Simulation summary

When tetragonal AgNi$_{2}$VS$_{4}$ (space group P$\bar{4}$2m, no. 111) is calculated with DFT-HSE06 (remark: doubtful), the calculated energy gap is 1.30 eV. We ran TASK on chalcopyrite AgGaSe$_{2}$ (space group I$\bar{4}$2d, no. 122) and found that its calculated energy gap is 1.50 eV. Measurements on AgGaSe2 (I-42d) find a band gap of 1.8 eV (chalcopyrite, 298 K). When monoclinic MoAsP (space group C2/m, no. 12) is calculated with revTPSS, the calculated energy gap is 0.00 eV. We ran DFT-HSE06 on hexagonal Pt$_{6}$Ge$_{2}$S (space group P$\bar{6}$2m, no. 189) and found that its calculated energy gap is 0.00 eV.